Computed values

Ba2Pt [P42/mnm], elements: metals by r²SCAN (remark: another defect is cheaper) -> formation energy of the most stable exchange antisite pair 6.30 eV
Ru2HfGe [Fm-3m], elements: metals by r²SCAN -> formation energy of the most stable exchange antisite pair 1.35 eV
kesterite Cu2BeSnS4, elements: metals by HSE -> formation energy of the most stable exchange antisite pair 0.57 eV
InRe3N6 [P63/mcm], elements: metals by r²SCAN -> formation energy of the most stable exchange antisite pair 8.75 eV
Ti5Ge3 [P63/mcm], elements: metals by r²SCAN -> formation energy of the most stable exchange antisite pair 4.16 eV
Li6YSb3 [R-3m], elements: metals by r²SCAN -> formation energy of the most stable exchange antisite pair 1.24 eV
SrSnAs2 [R-3m] by r2SCAN+rVV10 -> formation energy of the most stable exchange antisite pair 0.21 eV
K2ZnZrSeS3 [Cm] by r²SCAN -> formation energy of the most stable exchange antisite pair 1.75 eV
Ba4Sb2O [I4mm], elements: metals by r²SCAN (remark: another defect is cheaper) -> formation energy of the most stable exchange antisite pair 6.62 eV
TbCrSi [P-62m] by r²SCAN -> formation energy of the most stable exchange antisite pair 1.70 eV
Sc2Ni2Sn [P4/mbm], elements: metals by r²SCAN -> formation energy of the most stable exchange antisite pair 1.58 eV
SbTe2F6 [P-1] by r2SCAN+rVV10 -> formation energy of the most stable exchange antisite pair 3.17 eV
TiSi2-type TiGe2, elements: metals by r²SCAN -> formation energy of the most stable exchange antisite pair 3.47 eV
NdMgNi4 [F-43m], elements: metals by r²SCAN -> formation energy of the most stable exchange antisite pair 0.89 eV
Zr3Co11Cd2B2 [R-3m], elements: metals by r²SCAN -> formation energy of the most stable exchange antisite pair 0.44 eV
Fe3Co4Al [P4/mmm] by r²SCAN -> formation energy of the most stable exchange antisite pair -0.06 eV
Hf2N2Te [P21/m], elements: metals by r²SCAN (remark: another defect is cheaper) -> formation energy of the most stable exchange antisite pair 11.11 eV
Lu3Ni2 [C2/m], elements: metals by r²SCAN (remark: another defect is cheaper) -> formation energy of the most stable exchange antisite pair 1.97 eV
Hf2Be17 [R-3m], elements: metals by r²SCAN -> formation energy of the most stable exchange antisite pair 3.90 eV
Mn3ZnC [Pm-3m], elements: metals by r²SCAN -> formation energy of the most stable exchange antisite pair 1.30 eV
KCuThSeS2 [Cmcm], elements: metals by HSE (remark: another defect is cheaper) -> formation energy of the most stable exchange antisite pair 2.66 eV
Cu2ZnSiSe4 [Pmn21] by HSE -> formation energy of the most stable exchange antisite pair 0.19 eV
SrCu2GeSe2S2 [P3121], elements: metals by r²SCAN (remark: another defect is cheaper) -> formation energy of the most stable exchange antisite pair 2.08 eV
W5Si6 [I4/mmm], elements: metals by r²SCAN -> formation energy of the most stable exchange antisite pair 3.88 eV